Mg2Cd2TeSe3 (C2), (001) surface, ending in half a plane of Te over Cd, from the bulk band edges | r²SCAN+rVV10 | ionization potential: 6.70 eV
wolframite-type MnMoO4 (010) surface, terminated by 2 O, with Mn beneath, from the bulk band edges | r²SCAN+U | ionization potential: 5.96 eV
Ba2CaIn2P4 (100) surface (C2/m, no. 12), P-terminated, with In beneath, from the bulk band edges | r²SCAN+rVV10 | ionization potential: 4.83 eV
Al4As4CdSe (11-20) surface (R3m, no. 160), Al4As4CdSe-terminated, with Al4As4CdSe beneath, from the bulk band edges | DFT (r2SCAN) | ionization potential: 5.59 eV
AgCoF3 (01-12) surface (R-3c, no. 167), F-terminated, with Co beneath, from the bulk band edges | r²SCAN+U | ionization potential: 6.11 eV
beta-H2NiO2 (0001) surface, H-terminated, with O beneath, from the bulk band edges | r²SCAN+U+rVV10 | ionization potential: 3.51 eV
CrCuHfS4 (001) surface (Imma, no. 74), Hf2S4-terminated, with Cu beneath, from the bulk band edges | hybrid DFT (HSE06) | ionization potential: 5.86 eV
Ga2Se4Sr (011) surface (Cccm, no. 66), terminated by 2 Se, with Ga beneath, from the bulk band edges | r²SCAN+rVV10 | ionization potential: 6.24 eV
Ba3Hf2O7 (001) surface (I4/mmm, no. 139), O-terminated, with Ba beneath, from the bulk band edges | DFT (r2SCAN) | ionization potential: 3.99 eV
B4CoO7 (100) surface (Cmcm, no. 63), O-terminated, with B beneath, from the bulk band edges | r²SCAN+U | ionization potential: 9.65 eV
AsSb3Se6 (10-2) surface (P21/m, no. 11), Se-terminated, with Se and SbAsSe3 beneath, from the bulk band edges | hybrid DFT (HSE06) | ionization potential: 5.03 eV
Ba4HfO12Ru3 (10-11) surface (R-3m, no. 166), Ba-terminated, with O beneath, from the bulk band edges | DFT (r2SCAN) | ionization potential: 3.24 eV
AgBaFS (102) surface (P4/nmm, no. 129), AgF-terminated, with BaS beneath, from the bulk band edges | hybrid DFT (HSE06) | ionization potential: 4.68 eV
KP3Si2 (110) surface (C2/c, no. 15), terminated by 2 P, with 2 Si beneath, from the bulk band edges | hybrid DFT (HSE06) | ionization potential: 5.11 eV
cubic CrLaO3 (110) surface, terminated by half a plane of O, with LaCrO beneath, from the bulk band edges | r²SCAN+U | ionization potential: 5.25 eV
Cu2MgSe4Si (103) surface (I-42m, no. 121), Cu-terminated, with Se beneath, from the bulk band edges | hybrid DFT (HSE06) | ionization potential: 5.78 eV
half-Heusler PdSbY (111) surface (F-43m, no. 216), terminated by half a plane of Y, with Sb beneath, from the bulk band edges | hybrid DFT (HSE06) | ionization potential: 2.06 eV
AgGa4InTe8 (001) surface (C2, no. 5), terminated by half a plane of Te, with Ga, Te and Te beneath, from the bulk band edges | r²SCAN+rVV10 | ionization potential: 4.89 eV
Ga3Ru (001) surface (P42/mnm, no. 136), terminated by half a plane of Ga, with RuGa beneath, from the bulk band edges | DFT (r2SCAN) | ionization potential: 4.51 eV
CCa4N4 (102) surface (Pnma, no. 62), terminated by N (out of CaN2), with C (out of CaC), Ca (out of CaC), CaN, CaCN2, CaN (out of CaN2) and N beneath, from the bulk band edges | hybrid DFT (HSE06) | ionization potential: 4.05 eV
Ba6Cl2O12PtRu2 (0001) surface (P-3m1, no. 164), Cl-terminated, with Ba beneath, from the bulk band edges | DFT (r2SCAN) | ionization potential: 4.47 eV
AgIn5Te8 (P-42m), (103) surface, ending in half a plane of AgIn over 2 Te, from the bulk band edges | r²SCAN+rVV10 | ionization potential: 5.17 eV
B4O12PrSc3 (001) surface (C2/c, no. 15), O-terminated, with O and B beneath, from the bulk band edges | DFT (r2SCAN) (remark: 4f levels left out) | ionization potential: 7.16 eV
AlO8S2Tl (01-14) surface (P-3m1, no. 164), terminated by 2 O, with O beneath, from the bulk band edges | hybrid DFT (HSE06) | ionization potential: 7.76 eV